Relaxed structures from a DFT study of interstitial H near the interface of HfO2 on In-terminated InP(001)

They can include metastable forms and reference structures, such as a clean host or a free molecule. Learned potentials proposed many of the starting structures, and made any amorphous part.

A periodic cell (H3Hf40In48O91P40, charge +1), relaxed in r2SCAN:
222
Lattice="11.8136 0 0 0 11.8136 0 -0.8021 0.7051 27.9106" pbc="T T T"
O 1.342 1.59 0.225
In 11.658 8.831 0.239
In 5.259 9.322 0.276
H 9.658 10.444 0.331
In 9.22 5.459 0.352
In 8.805 0.158 0.611
In 11.579 3.09 0.75
In 2.723 0.132 1.169
P 7.156 4.455 1.538
P 4.017 7.552 1.607
P 1.333 4.842 1.659
P 10.048 7.482 1.668
P 6.956 10.558 1.749
P 4.316 1.916 1.851
P 1.04 10.344 1.988
P 10.035 1.703 2.156
In 5.644 6.071 3.001
In 8.469 9.006 3.122
In 2.656 3.342 3.24
In 11.574 6.082 3.243
In 5.613 0.208 3.328
In 2.661 8.909 3.336
In 8.439 3.189 3.4
In 11.507 0.132 3.478
P 7.045 7.51 4.618
P 1.261 1.711 4.712
P 4.212 4.716 4.686
P 10.024 4.662 4.741
P 9.944 10.41 4.727
P 4.098 10.509 4.737
P 7.05 1.648 4.841
P 1.154 7.523 4.81
In 2.647 0.194 6.233
In 11.506 3.127 6.182
In 5.565 3.183 6.228
In 2.693 6.086 6.233
In 8.522 6.11 6.204
In 5.605 9.003 6.164
In 11.473 9.026 6.236
In 8.561 11.941 6.237
P 10.056 1.617 7.674
P 4.105 1.696 7.688
P 1.164 4.615 7.651
P 7.057 4.63 7.705
P 4.13 7.582 7.707
P 10.001 7.556 7.692
P 1.139 10.533 7.684
P 7.085 10.452 7.673
In 8.556 3.106 9.121
In 11.504 6.089 9.142
In 5.61 11.987 9.071
In 2.61 3.166 9.156
In 5.576 6.094 9.21
In 2.605 9.044 9.165
In 8.559 9.011 9.202
In 11.497 11.971 9.226
P 7.08 1.601 10.579
P 1.151 1.711 10.646
P 10.029 4.591 10.577
P 4.126 10.556 10.551
P 4.017 4.664 10.675
P 7.086 7.541 10.675
P 1.12 7.575 10.654
P 10.074 10.419 10.709
In 5.532 3.083 11.962
In 5.578 9.089 12.032
In 2.678 12.039 12.021
In -0.26 3.26 12.124
In 8.573 6.006 12.11
In 8.54 11.907 12.069
In 2.512 6.134 12.228
In -0.336 8.911 12.313
P 10 1.693 13.426
P 6.986 4.513 13.441
P 1.314 10.536 13.509
P 4.154 1.648 13.588
P 4.096 7.714 13.551
P 7.031 10.494 13.582
P 9.981 7.33 13.737
P 0.943 4.781 13.778
In 2.819 3.433 14.734
In 11.369 11.88 14.685
In 8.321 2.906 14.847
In 5.615 6.129 14.788
In 8.4 8.887 14.988
In 2.962 9.389 15.094
In 5.767 12.121 15.068
O 10.181 10.202 15.16
O 3.978 5.072 15.595
In 11.001 6.013 15.778
O 7.223 1.505 15.937
O 9.487 4.332 15.894
O 7.089 7.164 15.885
O 4.468 10.639 16.019
H 2.14 8.96 16.544
O -0.402 7.953 16.726
O 2.489 3.082 16.794
O -0.185 11.842 16.753
Hf 10.71 9.878 17.035
O 0.932 5.658 17.133
O 8.612 9.058 17.146
Hf 3.102 5.114 17.415
O 5.053 1.171 17.598
O 6.982 3.642 17.7
Hf 8.916 4.108 17.792
O 2.984 7.118 17.845
O 6.811 11.255 17.777
O 9.099 2.067 17.914
O 10.239 5.786 17.933
Hf 7.179 7.407 17.865
Hf 4.83 10.871 17.948
O -0.069 2.852 17.953
Hf 7.096 1.534 18.139
Hf 3.38 2.026 18.23
Hf 0.965 7.564 18.224
O 5.804 8.816 18.246
O 4.376 3.87 18.344
O 0.579 9.559 18.344
O 9.738 11.156 18.291
Hf 10.921 1.098 18.362
O 5.46 6.324 18.375
O 2.923 11.792 18.42
Hf 0.049 4.574 18.803
O 7.83 5.617 18.953
Hf 8.106 10.189 18.99
O 2.024 4.864 19.207
Hf 5.97 4.566 19.435
Hf 4.237 7.684 19.402
O 8.493 7.999 19.388
O 3.979 9.786 19.532
O 9.909 4.174 19.619
O 0.449 11.916 19.605
Hf 1.863 10.448 19.666
O 6.278 2.592 19.841
O -0.223 6.87 19.888
O 2.136 8.193 19.949
O 7.72 12.283 19.897
Hf 9.499 6.353 20.022
O 3.061 2.481 20.149
O 10.396 1.518 20.503
O 4.134 5.594 20.522
O 6.786 9.839 20.6
O 9.51 10.156 20.577
O 4.992 12.118 20.671
O 0.3 4.068 20.795
Hf 2.302 4.305 21.152
Hf 10.955 11.5 21.235
O 0.538 9.905 21.346
Hf 6.755 1.407 21.392
O 4.855 7.993 21.364
Hf 4.964 10.219 21.426
Hf 10.24 3.304 21.472
O 6.484 4.994 21.497
O 2.836 11.081 21.501
Hf 0.972 7.797 21.709
Hf 3.373 1.261 21.751
O 9.291 5.228 21.754
O 8.232 2.745 22.05
Hf 8.208 9.954 22.071
O 1.979 2.692 22.325
Hf 5.002 6.128 22.308
O 1.831 5.986 22.363
O 8.247 7.997 22.41
O 4.993 2.111 22.528
O 6.692 11.415 22.607
O 0.439 12.284 22.603
O 9.654 11.279 22.81
O -0.49 7.698 22.934
O 2.27 8.751 22.999
O 3.932 4.548 23.129
Hf 7.853 4.587 23.156
Hf 1.611 10.689 23.246
O -0.618 3.411 23.273
O 4.645 10.101 23.425
O 2.746 0.75 23.747
Hf 0.758 2.072 23.907
O 6.543 6.096 23.864
O 4.045 6.827 24.131
O 8.06 9.854 24.181
O 6.551 3.266 24.34
Hf 8.074 7.754 24.343
O -0.08 10.015 24.269
Hf 4.612 2.988 24.392
Hf 2.2 5.671 24.405
O 9.055 5.935 24.352
O 8.956 3.419 24.595
Hf 6.252 10.853 24.61
O 10.837 0.921 24.738
O 2.151 3.597 24.688
O 0.168 5.896 24.806
Hf 3.682 8.824 24.821
Hf 9.878 10.811 24.777
O 5.237 0.874 24.932
Hf -0.135 8.041 24.901
O 6.111 8.48 24.877
O 2.419 10.381 25.121
Hf 10.427 4.644 25.175
O 1.949 7.6 25.299
O 7.954 11.986 25.303
O 9.768 8.566 25.353
Hf 7.812 2.114 25.607
Hf 5.439 6.535 25.659
Hf 3.4 12.092 25.765
O 1.428 1.23 25.89
O -0.092 3.236 25.909
O 5.028 4.622 26.002
O 4.797 10.405 26.093
O 3.723 2.386 26.364
Hf -0.609 1.175 26.636
O 7.355 7.025 26.584
O 4.187 7.741 26.626
Hf 1.854 3.264 26.678
O 2.245 5.224 26.674
O 10.677 11.051 26.719
H 7.191 7.94 26.859
O 9.396 1.967 26.961
O 9.784 5.01 27.148
O 0.16 8.189 27.06
O 6.748 2.236 27.303
In 1.942 7.138 27.536
O 3.125 11.619 27.739
In 5.133 3.44 27.824

A periodic cell (H3Hf40In48O91P40, charge -1), relaxed in r2SCAN:
222
Lattice="11.8136 0 0 0 11.8136 0 -0.8021 0.7051 27.9106" pbc="T T T"
O 1.357 1.565 0.168
In 9.104 5.508 0.338
In 11.692 8.795 0.268
In 5.351 9.342 0.288
In 8.679 0.681 0.677
In 11.222 3.777 0.829
In 2.706 0.167 1.133
P 6.931 4.618 1.565
P 4.026 7.661 1.637
P 7.152 10.675 1.649
P 1.417 4.99 1.749
P 9.97 7.627 1.693
P 4.285 1.938 1.875
P 1.038 10.386 1.994
P 10.183 1.887 2.202
In 5.539 6.136 3.065
In 11.56 6.264 3.214
In 8.577 9.145 3.173
In 5.706 0.302 3.263
In 8.401 3.348 3.299
In 2.657 3.389 3.254
In 2.676 9.009 3.354
In 11.521 0.17 3.479
P 7.046 7.62 4.596
P 1.252 1.772 4.731
P 10.02 4.771 4.703
P 4.176 10.605 4.706
P 7.089 1.76 4.821
P 4.161 4.774 4.772
P 9.966 10.533 4.831
P 1.163 7.636 4.85
In 11.477 3.214 6.149
In 2.69 0.272 6.208
In 5.58 3.251 6.229
In 8.521 6.206 6.171
In 5.625 9.072 6.164
In 8.553 0.254 6.27
In 2.654 6.159 6.271
In 11.497 9.114 6.288
P 10.066 1.713 7.707
P 4.125 1.761 7.704
P 1.13 4.672 7.674
P 7.076 4.708 7.706
P 10.004 7.62 7.707
P 4.135 7.654 7.719
P 7.09 10.531 7.689
P 1.185 10.621 7.706
In 2.604 3.222 9.149
In 8.554 3.184 9.14
In 5.608 12.042 9.093
In 11.485 6.144 9.164
In 5.578 6.152 9.206
In 2.619 9.105 9.184
In 8.559 9.075 9.206
In 11.51 12.042 9.23
P 7.088 1.654 10.596
P 10.027 4.643 10.616
P 4.136 10.607 10.585
P 1.164 1.766 10.666
P 4.021 4.71 10.678
P 1.124 7.626 10.666
P 7.091 7.592 10.683
P 10.086 10.472 10.714
In 5.524 3.12 11.975
In 2.676 12.083 12.045
In -0.263 3.294 12.145
In 8.565 6.055 12.132
In 5.587 9.128 12.052
In 8.539 11.941 12.082
In 2.513 6.172 12.232
In -0.339 8.95 12.326
P 10.012 1.709 13.444
P 6.983 4.544 13.452
P 1.317 10.57 13.527
P 4.162 1.675 13.612
P 4.102 7.741 13.559
P 7.034 10.526 13.607
P 0.952 4.813 13.79
P 9.989 7.358 13.754
In 11.361 11.889 14.724
In 8.306 2.91 14.843
In 2.821 3.459 14.753
In 5.61 6.153 14.806
In 8.402 8.906 15.01
In 2.96 9.403 15.112
In 5.747 12.126 15.121
O 10.186 10.205 15.185
O 3.986 5.085 15.604
In 11.024 6.007 15.789
O 7.242 1.49 15.933
O 9.503 4.316 15.874
O 7.096 7.185 15.879
O 4.471 10.62 16.054
H 2.11 8.939 16.527
O -0.387 7.933 16.735
O 2.515 3.085 16.801
O -0.167 11.808 16.78
O 0.967 5.639 17.14
Hf 10.723 9.854 17.063
O 8.628 9.034 17.163
Hf 3.149 5.114 17.452
O 5.068 1.153 17.584
O 7.002 3.612 17.682
Hf 8.931 4.079 17.773
O 3.004 7.122 17.847
O 6.827 11.234 17.784
O 9.123 2.036 17.909
O 10.266 5.748 17.91
Hf 7.202 7.392 17.87
O -0.009 2.79 17.972
Hf 4.846 10.857 17.994
Hf 7.116 1.513 18.149
Hf 3.394 2.008 18.234
Hf 0.984 7.535 18.242
O 4.405 3.839 18.349
O 5.47 6.295 18.324
O 5.846 8.799 18.285
O 9.759 11.116 18.327
Hf 10.939 1.06 18.404
O 0.594 9.53 18.356
O 2.939 11.776 18.437
Hf 0.084 4.531 18.799
O 7.849 5.59 18.93
Hf 8.107 10.167 19.04
O 2.053 4.849 19.221
Hf 5.987 4.558 19.444
Hf 4.259 7.648 19.424
O 8.512 7.962 19.402
O 3.987 9.755 19.541
O 9.937 4.121 19.576
O 0.469 11.879 19.635
Hf 1.879 10.411 19.696
O 6.303 2.575 19.835
O -0.209 6.83 19.879
O 7.725 12.254 19.895
Hf 9.526 6.307 20.009
O 2.15 8.16 19.959
O 3.089 2.461 20.146
O 10.391 1.442 20.506
O 4.188 5.63 20.476
O 6.808 9.798 20.636
O 9.501 10.108 20.614
O 5.004 12.074 20.636
O 0.309 4.039 20.784
Hf 2.311 4.279 21.183
O 0.554 9.863 21.344
Hf 10.964 11.425 21.273
Hf 6.748 1.373 21.4
Hf 10.219 3.239 21.44
O 4.859 7.998 21.385
O 6.497 4.981 21.472
Hf 4.983 10.193 21.459
O 2.848 11.042 21.52
Hf 3.371 1.225 21.745
O 9.304 5.175 21.698
Hf 0.991 7.758 21.732
O 8.226 2.699 22.029
Hf 8.219 9.868 22.143
O 1.973 2.637 22.306
O 1.866 5.969 22.338
Hf 5.021 6.13 22.331
O 4.989 2.058 22.518
O 8.213 7.95 22.508
O 6.706 11.373 22.616
O 0.446 12.198 22.64
O -0.486 7.731 22.932
O 9.691 11.167 22.861
O 3.911 4.521 23.03
O 2.274 8.714 23.023
O -0.617 3.272 23.187
Hf 7.839 4.585 23.153
Hf 1.645 10.64 23.303
O 4.63 10.139 23.444
O 2.765 0.74 23.759
O 6.53 6.06 23.846
Hf 0.784 1.979 23.937
O 4.062 6.815 24.11
O 9.098 5.898 24.221
O 6.483 3.306 24.276
O 8.06 9.807 24.276
Hf 4.532 2.977 24.394
Hf 2.297 5.637 24.429
O -0.035 9.982 24.369
Hf 8.095 7.687 24.501
O 8.91 3.38 24.586
O 0.288 5.873 24.634
Hf 6.269 10.835 24.639
O 2.225 3.549 24.663
O 10.84 0.817 24.792
O 6.035 8.453 24.828
Hf 3.747 8.775 24.846
Hf 10.535 4.596 24.933
Hf -0.084 7.982 24.921
Hf 9.896 10.758 24.851
O 5.26 0.923 24.981
O 2.479 10.349 25.151
O 1.997 7.57 25.341
O 7.913 12.01 25.264
O 9.826 8.515 25.392
Hf 7.68 2.139 25.535
O -0.053 3.063 25.699
Hf 5.545 6.543 25.731
Hf 3.406 12.082 25.811
O 1.434 1.115 25.905
O 4.855 4.642 25.875
O 4.844 10.419 26.125
O 3.674 2.377 26.413
O 7.398 6.788 26.423
Hf -0.7 1.234 26.691
Hf 1.776 3.222 26.666
O 2.181 5.183 26.705
O 4.211 7.729 26.675
O 10.312 5.049 26.767
O 10.454 11.098 26.879
O 9.231 1.895 26.97
H 7.441 9.266 27.014
O 0.229 8.223 27.074
H 7.606 9.955 27.25
O 6.655 2.499 27.262
In 1.998 7.134 27.556
In 4.968 3.62 27.8
O 3.186 11.625 27.789

A periodic cell (H3Hf40In48O91P40, charge -1), relaxed in r2SCAN:
222
Lattice="11.8136 0 0 0 11.8136 0 -0.8021 0.7051 27.9106" pbc="T T T"
O 1.343 1.643 0.197
In 5.984 2.811 0.173
In 9.091 5.502 0.156
In 11.698 8.819 0.256
In 5.328 9.365 0.27
In 8.907 0.245 0.662
H 9.886 10.554 0.697
In 11.663 3.225 0.779
In 2.732 0.176 1.116
P 10.06 7.437 1.62
P 4.12 7.56 1.603
P 1.423 4.915 1.744
P 7.036 10.6 1.74
P 7.336 4.46 1.791
P 4.333 1.894 1.942
P 1.114 10.351 1.99
P 10.152 1.798 2.196
In 5.752 6.087 3.03
In 8.558 9.017 3.069
In 11.594 6.114 3.248
In 5.695 0.215 3.349
In 2.703 3.375 3.296
In 2.759 8.929 3.318
In 11.58 0.153 3.46
In 8.622 3.242 3.561
P 7.129 7.564 4.644
P 4.283 4.749 4.723
P 10.007 10.432 4.719
P 1.322 1.717 4.755
P 1.216 7.566 4.802
P 4.176 10.522 4.766
P 7.136 1.659 4.878
P 10.165 4.722 4.885
In 5.633 3.197 6.237
In 2.741 6.12 6.233
In 8.576 6.16 6.241
In 5.679 9.021 6.186
In 11.538 9.058 6.229
In 2.718 0.203 6.25
In 11.611 3.134 6.254
In 8.625 11.939 6.253
P 10.109 1.626 7.704
P 4.168 1.715 7.71
P 1.247 4.651 7.701
P 7.11 4.655 7.728
P 4.182 7.605 7.725
P 10.068 7.603 7.721
P 7.144 10.47 7.71
P 1.192 10.554 7.706
In 8.602 3.121 9.133
In 5.662 12.004 9.094
In 2.68 3.184 9.182
In -0.262 6.115 9.162
In 5.617 6.108 9.223
In 8.611 9.03 9.233
In 2.652 9.06 9.179
In 11.544 11.981 9.248
P 7.124 1.624 10.603
P 10.065 4.613 10.59
P 4.167 10.574 10.57
P 1.198 1.732 10.656
P 4.069 4.684 10.706
P 1.165 7.6 10.677
P 7.123 7.557 10.692
P 10.115 10.441 10.74
In 5.569 3.094 11.991
In 2.713 12.057 12.035
In -0.226 3.274 12.128
In 8.6 6.017 12.128
In 5.608 9.097 12.053
In 8.569 11.92 12.095
In 2.546 6.146 12.247
In -0.3 8.928 12.336
P 10.034 1.71 13.434
P 7.006 4.535 13.465
P 1.337 10.565 13.519
P 4.18 1.659 13.607
P 4.123 7.725 13.572
P 7.046 10.513 13.597
P 10.011 7.344 13.743
P 0.965 4.797 13.776
In 2.828 3.443 14.741
In 11.386 11.895 14.712
In 8.334 2.905 14.845
In 5.62 6.131 14.835
In 8.42 8.899 14.989
In 2.965 9.393 15.107
In 5.762 12.111 15.111
O 10.195 10.215 15.16
O 3.965 5.082 15.596
In 10.998 6.022 15.797
O 7.243 1.495 15.915
O 9.509 4.329 15.874
O 7.125 7.196 15.851
O 4.458 10.633 16.038
H 2.085 8.978 16.518
O -0.421 7.961 16.727
O 2.466 3.096 16.784
O -0.196 11.851 16.772
O 0.916 5.658 17.137
O 8.616 9.069 17.146
Hf 10.698 9.887 17.053
Hf 3.094 5.127 17.433
O 5.036 1.183 17.561
O 6.975 3.65 17.632
Hf 8.9 4.114 17.767
O 2.952 7.139 17.806
Hf 7.191 7.426 17.844
O 6.796 11.265 17.755
O 9.092 2.074 17.899
O 10.221 5.785 17.914
O -0.064 2.841 17.979
Hf 4.813 10.896 17.976
Hf 7.09 1.543 18.122
Hf 3.359 2.031 18.217
O 5.455 6.324 18.213
Hf 0.942 7.563 18.236
O 4.366 3.859 18.315
O 5.829 8.835 18.26
O 0.561 9.564 18.339
O 9.73 11.155 18.312
Hf 10.905 1.1 18.398
O 2.9 11.808 18.415
Hf 0.025 4.575 18.817
O 7.81 5.63 18.916
Hf 8.077 10.208 19.021
O 2.002 4.862 19.215
Hf 4.244 7.674 19.344
Hf 5.954 4.591 19.392
O 8.475 7.998 19.397
O 3.943 9.787 19.505
O 9.868 4.165 19.593
O 0.431 11.919 19.624
Hf 1.841 10.441 19.682
O 6.296 2.609 19.796
O -0.258 6.86 19.876
O 2.111 8.189 19.932
O 7.703 12.281 19.858
Hf 9.467 6.341 20.028
O 3.07 2.491 20.131
O 4.188 5.722 20.336
O 10.351 1.495 20.518
O 6.784 9.842 20.62
O 9.467 10.145 20.599
O 4.981 12.092 20.608
O 0.228 4.075 20.803
Hf 2.255 4.281 21.175
O 4.864 8.034 21.294
O 0.504 9.899 21.318
Hf 10.927 11.467 21.257
Hf 6.721 1.395 21.371
O 6.459 4.968 21.423
Hf 4.947 10.199 21.414
Hf 10.169 3.297 21.465
O 2.813 11.086 21.504
Hf 3.353 1.251 21.725
O 9.227 5.209 21.725
Hf 0.955 7.785 21.711
O 8.164 2.723 22.081
Hf 8.189 9.885 22.126
O 1.869 2.611 22.245
Hf 4.979 6.149 22.212
O 1.761 5.987 22.334
O 4.996 2.09 22.479
O 8.179 7.96 22.5
O 6.725 11.428 22.606
O 0.412 12.235 22.629
O 3.795 4.504 22.73
O -0.511 7.711 22.93
O 2.256 8.787 22.947
O 9.666 11.176 22.852
Hf 7.784 4.585 23.181
O 11.084 3.359 23.263
Hf 1.588 10.669 23.288
O 4.662 10.144 23.404
O 2.796 0.826 23.754
O 6.466 6.073 23.767
Hf 0.684 2.047 23.902
O 4.005 6.949 23.874
Hf 4.417 3.043 24.294
O 9.035 5.89 24.286
O 8.018 9.809 24.264
O -0.073 9.967 24.322
Hf 2.326 5.663 24.376
O 6.359 3.414 24.475
Hf 7.99 7.699 24.49
O 2.058 3.56 24.584
Hf 6.258 10.884 24.62
O 8.813 3.394 24.657
O 10.816 0.86 24.751
O 0.13 5.85 24.822
Hf 3.723 8.795 24.76
Hf 9.874 10.747 24.825
Hf -0.155 7.942 24.913
O 5.988 8.401 24.851
O 5.313 0.919 24.968
O 2.477 10.401 25.101
Hf 10.381 4.612 25.158
O 4.168 4.882 25.185
O 1.946 7.566 25.215
O 7.931 11.986 25.324
O 9.757 8.503 25.405
Hf 7.602 2.109 25.62
Hf 5.394 6.443 25.619
O -0.146 3.155 25.832
Hf 3.433 12.124 25.761
O 1.419 1.182 25.899
O 4.835 10.427 26.101
O 3.723 2.453 26.323
O 7.282 6.657 26.345
Hf -0.675 1.193 26.639
Hf 1.832 3.26 26.597
O 4.098 7.682 26.56
O 2.041 5.192 26.781
O 10.641 11.043 26.759
O 9.296 1.91 26.943
O 9.832 5.014 27.146
O 0.239 8.214 27.064
H 5.157 5.083 27.218
O 6.708 2.282 27.409
In 2.038 7.173 27.474
O 3.184 11.663 27.743

A periodic cell (H3Hf40In48O91P40, charge -1), relaxed in r2SCAN:
222
Lattice="11.8136 0 0 0 11.8136 0 -0.8021 0.7051 27.9106" pbc="T T T"
O 1.31 1.615 0.219
In 9.124 5.569 0.213
In 5.273 9.137 0.177
H 9.94 10.687 0.634
In 8.794 0.21 0.68
In 11.472 3.06 0.689
In 2.687 0.031 1.14
P 7.104 4.501 1.506
P 3.901 7.521 1.588
P 1.25 4.764 1.706
P 6.951 10.465 1.661
P 4.275 1.857 1.799
P 10.055 7.35 1.806
P 0.903 10.282 1.795
P 10.003 1.758 2.234
In 5.554 6.07 2.961
In 8.466 8.953 3.075
In 5.609 0.146 3.235
In 2.652 3.267 3.217
In 2.531 8.966 3.231
In 11.565 6.018 3.325
In 8.379 3.252 3.384
In 11.543 11.886 3.374
P 6.991 7.498 4.596
P 1.215 1.687 4.705
P 4.173 4.687 4.675
P 9.93 10.405 4.683
P 4.062 10.488 4.682
P 7.009 1.628 4.786
P 9.977 4.637 4.807
P 1.149 7.536 4.814
In 5.564 8.998 6.122
In 2.636 0.181 6.188
In 11.476 3.089 6.187
In 5.541 3.155 6.195
In 2.679 6.086 6.213
In 8.47 6.125 6.199
In 11.439 9.027 6.206
In 8.542 11.936 6.176
P 1.142 4.61 7.638
P 7.061 10.451 7.639
P 10.021 1.586 7.679
P 4.08 1.682 7.677
P 7.025 4.611 7.698
P 4.117 7.574 7.705
P 9.973 7.561 7.687
P 1.126 10.524 7.668
In 5.598 11.981 9.049
In 8.537 3.099 9.11
In 2.594 3.165 9.137
In 11.485 6.088 9.123
In 2.59 9.039 9.15
In 5.56 6.085 9.201
In 8.534 9.023 9.181
In 11.486 11.955 9.212
P 4.117 10.553 10.545
P 7.061 1.595 10.578
P 1.141 1.706 10.637
P 10.017 4.586 10.571
P 1.106 7.569 10.649
P 4.001 4.655 10.675
P 7.076 7.539 10.666
P 10.059 10.413 10.707
In 5.519 3.08 11.966
In 5.575 9.09 12.027
In 2.676 12.044 12.015
In -0.265 3.257 12.118
In 8.571 6.012 12.104
In 8.53 11.906 12.066
In 2.503 6.132 12.225
In -0.344 8.91 12.308
P 9.994 1.692 13.421
P 6.982 4.517 13.436
P 4.095 7.713 13.549
P 1.315 10.537 13.503
P 4.146 1.649 13.602
P 7.026 10.494 13.587
P 9.984 7.328 13.739
P 0.943 4.773 13.782
In 11.371 11.884 14.684
In 8.32 2.913 14.847
In 2.825 3.445 14.763
In 5.622 6.137 14.793
In 8.412 8.894 14.994
In 2.973 9.398 15.095
In 5.768 12.123 15.088
O 10.193 10.202 15.16
O 3.994 5.077 15.604
In 11.024 6.017 15.788
O 7.236 1.503 15.93
O 9.499 4.328 15.878
O 7.098 7.176 15.879
O 4.478 10.635 16.033
H 2.134 8.952 16.525
O -0.376 7.957 16.72
O -0.164 11.842 16.744
O 2.522 3.098 16.819
Hf 10.737 9.882 17.039
O 0.975 5.668 17.133
O 8.634 9.056 17.144
Hf 3.155 5.132 17.452
O 5.079 1.177 17.6
O 7.01 3.643 17.691
Hf 8.941 4.107 17.785
O 3.02 7.141 17.845
O 6.835 11.259 17.774
O 9.123 2.066 17.903
O 10.268 5.778 17.901
Hf 7.2 7.412 17.866
O -0.036 2.851 17.95
Hf 4.854 10.878 17.968
Hf 7.119 1.541 18.15
Hf 0.999 7.567 18.222
Hf 3.408 2.032 18.254
O 5.836 8.82 18.257
O 0.61 9.563 18.335
O 9.765 11.157 18.289
Hf 10.946 1.104 18.372
O 4.412 3.871 18.367
O 5.478 6.323 18.36
O 2.949 11.801 18.418
Hf 0.087 4.579 18.804
O 7.857 5.62 18.945
Hf 8.129 10.195 19.004
O 2.059 4.891 19.221
Hf 4.264 7.687 19.43
O 8.514 7.999 19.386
Hf 5.998 4.588 19.466
O 4.001 9.794 19.534
O 9.944 4.178 19.601
O 0.475 11.918 19.593
Hf 1.889 10.45 19.677
O 6.322 2.609 19.845
O -0.198 6.859 19.861
O 2.162 8.195 19.95
O 7.741 12.289 19.893
Hf 9.528 6.352 20.021
O 3.082 2.493 20.162
O 10.425 1.52 20.489
O 4.177 5.644 20.516
O 6.812 9.833 20.596
O 9.538 10.143 20.577
O 5.012 12.14 20.653
O 0.329 4.081 20.789
Hf 2.33 4.34 21.19
Hf 10.99 11.501 21.243
O 0.578 9.916 21.329
Hf 6.782 1.419 21.406
O 4.85 8.033 21.391
Hf 4.995 10.248 21.446
Hf 10.256 3.308 21.472
O 6.503 5.016 21.493
O 2.866 11.095 21.498
O 9.311 5.231 21.72
Hf 0.999 7.787 21.717
Hf 3.404 1.285 21.773
O 8.257 2.752 22.052
Hf 8.228 9.919 22.078
O 2.012 2.719 22.337
O 1.867 6 22.39
Hf 5.025 6.163 22.358
O 5.033 2.13 22.529
O 8.238 7.994 22.456
O 6.691 11.4 22.58
O 0.472 12.306 22.595
O 9.646 11.32 22.771
O -0.491 7.709 22.887
O 3.958 4.562 23.103
O 2.2 8.723 23.088
O -0.585 3.425 23.238
Hf 7.878 4.628 23.175
Hf 1.662 10.72 23.262
O 4.606 10.173 23.423
O 2.76 0.777 23.756
O 6.543 6.091 23.845
Hf 0.779 2.103 23.923
O 4.048 6.854 24.168
O 8.075 9.888 24.193
O -0.049 10.089 24.216
O 9.115 5.959 24.275
Hf 4.632 3.024 24.427
O 6.584 3.304 24.373
Hf 8.09 7.781 24.446
Hf 2.268 5.69 24.499
O 9.002 3.463 24.595
Hf 6.275 10.885 24.606
O 10.856 0.971 24.717
O 2.222 3.61 24.715
O 6.079 8.506 24.745
Hf 9.889 10.866 24.733
O 0.235 5.94 24.769
Hf -0.011 8.106 24.835
O 5.249 0.919 24.926
Hf 3.748 8.834 24.865
O 2.45 10.397 25.137
Hf 10.464 4.713 25.167
O 9.867 8.603 25.217
O 7.979 12.067 25.248
O 2.004 7.625 25.467
Hf 7.861 2.175 25.633
Hf 5.56 6.594 25.728
Hf 3.435 12.101 25.793
O 1.448 1.226 25.916
O -0.052 3.249 25.85
O 4.943 4.667 25.959
O 4.844 10.453 26.058
O 3.743 2.39 26.394
O 7.428 6.833 26.362
Hf -0.59 1.169 26.634
O 10.679 11.076 26.648
Hf 1.853 3.253 26.713
O 2.163 5.224 26.737
O 4.375 7.899 26.683
O 9.444 2.041 26.996
O -0.103 8.11 26.99
O 9.806 5.056 27.112
H 8.342 9.507 27.141
O 6.771 2.282 27.321
In 1.599 7.082 27.665
In 10.067 9.309 27.652
O 3.185 11.563 27.745
In 5.126 3.485 27.807
